DFT results

[DFT (r2SCAN)] La5Ga4 (C2/m, monoclinic): number of 4p electrons per gallium atom in filled states = 2.1, barycentre of the filled part of the Ga 4p band referenced to the Fermi energy = -1.43 eV
[r2SCAN+rVV10] Ba2SiTe4 (P21/m, monoclinic): number of 5p electrons per barium atom in filled states = 6.0, centre of gravity of the occupied Ba 5p states with respect to the top of the valence band = -13.31 eV, number of 3p electrons per silicon atom in filled states = 2.5, number of 5s electrons per tellurium atom in filled states = 1.8, centre of gravity of the occupied Te 5s states with respect to the top of the valence band = -10.44 eV, number of 5p electrons per tellurium atom in filled states = 4.9